Computed values

Within PBEsol+D3(BJ), a Mg dopant on a Na site (Mg_Na) in NaGaO₂ in No. 122 (1 in 8) is found to have a substitutional energy of 0.0 eV.
Within BEEF-vdW, Ti₅Co₃Al₂ in No. 123 (remark: doubtful) is found to have a total magnetic moment per atom of 0.1 μB/atom.
The (010) facet of CrFe₂Rh₃ in No. 65 (5.6 Å film) was studied in r2SCAN meta-GGA, where its calculated energy band gap equals 0.0 eV.
Y3GeTe2 in P-3m1 was studied in DFT-LDA, where its density of states N(E) averaged over approximately E_F ± 0.2 eV equals 0.339 states/eV per atom.
Within PET-OMat-S (machine-learned potential), the (100) facet of Ag₅Al₆ in No. 12 (9.3 Å film) is found to have a surface formation energy of 0.8 J/m2.
Sr₄Pt₂Cu₆PbAs₇ in No. 8 (middle pair) was studied in HSE12s, where its density of states N(E) averaged over approximately E_F ± 0.4 eV equals 0.298 states/eV per atom.
Within PET-MAD-S 1.6+D3(BJ) (machine-learned potential), Na₂Li₂PbSb₂ in No. 166 is found to have a cell volume per atom of 25 A^3/atom.
Within GGA-PBEsol, P substituting for O (site 2 of 3) in Ba2WO3F4 in Cc (1 in 12) is found to have a net spin magnetic moment per cell of 1 μB and a highest spin magnetic moment among all atomic sites of 0.341 μB.
A neutral vacancy on the Se sublattice (V_Se) in Y₄TeSe₂ in No. 166 (28-atom cell) was studied in HSE06 hybrid DFT, where its density of states N(E) averaged over approximately E_F ± 0.4 eV equals 0.527 states/eV per atom.
Within GGA-PBEsol, a neutral Hf-on-Fe antisite defect (Hf_Fe) (site 2 of 3) in ScHf₂Fe₉ in No. 166 (36-atom cell) (remark: doubtful: it relaxed to a cell whose proportions differ from the given one's by over 8%) is found to have a density of states N(E) averaged over approximately E_F ± 0.4 eV of 1.034 states/eV per atom, a spin polarization near E_F of -7.59 %, a net spin magnetic moment per cell of 34.67 μB and a highest spin magnetic moment among all atomic sites of 1.745 μB.
CaIr₂RhAl₄ in No. 166 was studied in vdW-DF, where its density of states N(E) averaged over approximately E_F ± 0.4 eV equals 0.302 states/eV per atom.
Within HSE12s, a slab cut parallel to the (110) plane of CaMgAuIn (about 12 Å thick (on the ordered crystal's own axes), with Al for the outermost In) is found to have a vacuum work function of 3.8 eV.